First-principles data

r²SCAN predicts that the (0001) surface of Hf5Ge3 (P63/mcm) has a surface energy per unit area of 1.89 J m-2. r²SCAN gives the (110) surface of ZrRhCu (P4/nmm) a surface energy per unit area of 1.60 J m-2. r2SCAN+rVV10 predicts that the (10-14) surface of SrAl2Sb2O7 (R32) has a surface energy per unit area of 1.05 J m-2. r²SCAN predicts that the (105) surface of Fe5B3 (I4/mcm) has a surface energy per unit area of 2.79 J m-2. r2SCAN+rVV10 gives monoclinic RbAuS$_3$(011) (C2/c, No. 15) a surface energy per unit area of 0.28 J m-2. r²SCAN gives the (310) surface of BaAu4Al4 (I4/m) a surface energy per unit area of 0.95 J m-2. r²SCAN predicts that the (100) surface of MnPd12Bi3 (P4/mmm) has a surface energy per unit area of 1.32 J m-2. r2SCAN+rVV10 predicts that rhombohedral Ba$_3$ZnO$_4$(0001) (R$\bar{3}$c, No. 167) has a surface energy per unit area of 0.69 J m-2. r2SCAN+U predicts that tetragonal NiNb$_2$O$_6$(110) (P4$_2$/mnm, No. 136) has a surface energy per unit area of 1.04 J m-2. r2SCAN+D4 gives monoclinic SiSe$_2$(100) (P2$_1$/c, No. 14) a surface energy per unit area of 0.12 J m-2. r²SCAN gives tetragonal Ti$_4$NbC$_4$(310) (I4/m, No. 87) a surface energy per unit area of 2.07 J m-2. r²SCAN gives hexagonal IrSb(21$\bar{3}$0) (P6$_3$/mmc, No. 194) a surface energy per unit area of 1.10 J m-2. r2SCAN+rVV10 predicts that rhombohedral Rb$_3$Ag$_3$P$_2$(0001) (R$\bar{3}$m, No. 166) has a surface energy per unit area of 0.36 J m-2. r²SCAN predicts that monoclinic HfTi$_2$N(010) (C2/m, No. 12) has a surface energy per unit area of 2.13 J m-2. r2SCAN+rVV10 gives orthorhombic Ca$_3$Au$_2$Bi(001) (Pnma, No. 62) a surface energy per unit area of 0.75 J m-2. r²SCAN gives the (110) surface of Cs4BaI5 (I4/m) a surface energy per unit area of 0.12 J m-2.